First-principles data

RbW2O6 (rubidium tungsten oxide) (Fd-3m), (001) biaxial strain, ε = -1.6%
functional: DFT (LDA)
atomic volume: 14.6 Å³/atom

α-sodium disulfide, (0001) biaxial strain, ε = -2%
functional: GLLB-SC
directional harmonic mean hole mass ⟨1/m_h*⟩⁻¹: 1.195 m0

TiWN (titanium tungsten nitride) (Cm)
functional: AM05
atomic volume: 11.9 Å³/atom

ScNi2F8 (scandium nickel fluoride) (I-42m)
functional: PBE+U
net spin moment: 0.45 μB per atom